Simulation summary

compound, space group, system, method, computed band gap [eV]
Hg5Sn2S7, "C2/m, No. 12", at 2 GPa, HSEsol, 0.00
Pt4SiGe3, Pm, +2% biaxial strain in the (100) plane, revTPSS, 0.00
SrMoW5S8, P1, at 5 GPa, DFT-LDA, 0.00
Sc2FeSn4Ge2, "I4/mmm, No. 139", -, HISS, 0.00
Y6Cu6InGe2, "C2/m, No. 12", -, HSE06 hybrid DFT, 0.00
InSeCl (indium selenochloride), "Pmmn, No. 59", -, r²SCAN+D3(BJ), 1.25
Sc2GeO4, Fd-3m, -, HSE06 hybrid DFT, 3.30
Cu4Cd2SnSiS2Se6, "Cm, No. 8", +3% uniaxial strain along [001], HSE06 hybrid DFT, 1.14
YCuSi, "P4/nmm, No. 129", at 1.5 GPa, HSE06 hybrid DFT, 0.00
GaBiS, "C2/m, No. 12", -, HSE06+D3(BJ), 0.62
Zr4S5Se2Te, P3m1, at 4 GPa, r²SCAN+D3(BJ), 0.00
MnP-type ruthenium monophosphide, -, at 12 GPa, PBEsol+DMFT, 0.00
CuInW2S8, "C2/c, No. 15", -, HSE06 hybrid DFT, 0.97
Mg2Zn3SSe4, R3m, -1.5% biaxial strain in the (10-10) plane, DFT (PBEsol), 1.53
Y2H2FBr3, "P3m1, No. 156", on the lattice of Sc2H2FBr3, HSE06+D3, 4.42
Rb2CsNbO4, "I-42m, No. 121", +1.5% shear strain between [001] and [100], HSE06 hybrid DFT, 4.98